First-principles data

Q: What does transition-state theory on HSE06-D3(BJ)//r2SCAN+rVV10 with a ωB97M-V cluster correction give for the reaction O-Ta(NMe2)4* + H2O2 → O-Ta(NMe2)3(OOH)* + HNMe2 (co-reactant's ligand exchange; following O-H* + Ta(NMe2)5 → O-Ta(NMe2)4* + HNMe2; the grafted Ta is bonded to one O of the surface) on (101) surface of α-cristobalite SiO$_{2}$ with 4.9 Q³ silanols per nm² (1.63 nm² cell) (remark: r2SCAN+rVV10 missed its lab check on barriers; a lower path may exist)?
A: The log10 of the rate constant of crossing the barrier in s⁻¹ (from the adsorbed state, 300 °C) is 9.6 and the log10 of the rate constant of crossing the barrier in s⁻¹ (from the adsorbed state, 400 °C) is 10.0.